Computed values

At the LDA on r2SCAN+rVV10 geometries level, a free-standing (-111) film of 6 cation layers cut from monoclinic (P21/c) HfO2 (bare, doped with 1 Ta for Hf and 1 N for O per 44 Å² cell, dopants in the middle layers) (remark: not checked against measurements) shows a solution energy (taking up monoclinic TaON and giving off monoclinic HfO2) of 0.547 eV per Ta and a magnitude of the dopant-induced change in the vacuum potential step across the slab of 0.13 eV.